Measurements on MnSe2 (P-3m1) find a saturation moment per atom of 1.3 μB (monolayer, film, approximate, MBE-grown on GaSe-seeded GaAs). manganese diselenide (P-3m1, #164) was studied in LDA, where its net magnetic moment equals 0.77 μB/atom.

Within r²SCAN+SOC, MgVN2 (P6_3/mmc, #194) (at the lattice parameters of MgMoN2) is found to have a net magnetic moment of 0.24 μB/atom.

Within PBEsol, Nd2MnReSn2 (P-4m2, #115) is found to have a net magnetic moment of 1.59 μB/atom.

Within TASK, LuCr2AlO6 (R3, #146) is found to have a net magnetic moment of 0.60 μB/atom.